{"formula": "Pd-In compound Pd2In", "sg": "#12", "xc": "GGA-PBEsol", "B0 [GPa]": 157}